Simulation summary

According to r²SCAN+rVV10, the removal of one surface atom as SiF4(g) on F-covered Si(100) at 16.9 F atoms/nm², starting from the clean p(2×2) buckled-dimer surface (simulation cell with a 1.18 nm² cross-section parallel to the surface) (remark: not checked against measurements; a rebuilt layer, which a real surface needn't reach; an upper bound) has a ΔE_rem (minimum over sites found, any ligands supplied by the surface) of 1.78 eV.